Calculated properties

Compound & Space group & Functional & Remark & Result & measured \\
\hline
Cs2HfCl4F2 & C2/m & HSE06 hybrid DFT & - & calculated bandgap energy 5.71 eV & - \\
sodium strontium gallium hydride (NaSrGaH6) & P-31c & r2SCAN+rVV10 & - & calculated minimum direct band gap 2.02 eV & - \\
barium zinc fluoride & I41/a & r2SCAN meta-GGA & without LO-TO splitting & maximum zone-center phonon frequency (no LO-TO splitting) 481 cm-1 & - \\
indium(I) chloride & Cmcm & HSE06+D3 & - & calculated minimum direct band gap 1.61 eV; density ρ 4.45 g/cm³; decomposition energy ΔEd (compound minus competing phases) 49 meV atom⁻¹ & density = 4.18 g/cm³ (red, 298 K) \\